DFT results

When a Si–O defect pair (Si_Ga–O_As) in zinc-blende GaAs in F-43m (charge +1, spin 1/2, about C1 symmetry, nucleus: Ga with 4 As at 2.45 to 2.46 Å, 4.08 Å from the atom with the most spin) is calculated with HSE06 hybrid DFT (remark: this charge is never the stable one; the isotropic part lacks core polarization), the isotropic ⁶⁹Ga hyperfine coupling a is 108 MHz and the axial ⁶⁹Ga hyperfine coupling b (A∥ = a + 2b) is 5.44 MHz.
We ran DD-PBE0 on HSE06 geometries on a Ti–C defect pair (Ti_Si–C_Si) in beta-Si3N4 in P6_3/m (charge +1, spin 1/2, about C1 symmetry, nucleus: Ti with 4 N at 1.85 to 1.97 Å, part of the defect, 3.33 Å from the atom with the most spin) (remark: not checked against measurements) and found that its quadrupole coupling eQVzz/h of ⁴⁷Ti is 40.8 MHz.
We ran r2SCAN-D4/SMD//B3LYP-D4 on the transformation of HOCl plus SiH2(OH)(PH2) into HCl plus SiH2(OH)(OPH2) under aqueous conditions (undissociated species, c = 1 mol/L, pure H2O as implicit solvent only) (remark: checked against only a few measurements) and found that its Gibbs energy of reaction at 25 °C is -301.9 kJ/mol.
When the reaction NH2* → NH2(g) (desorption of a radical) at a surface C atom on diamond(001)-2x1, H-covered except at the site (co-adsorbed H on an adjacent C, slab supercell with 1.01 nm² surface area per side) is calculated with rev-vdW-DF2//r2SCAN+rVV10 (remark: not checked against measurements), the desorption energy is 4.15 eV.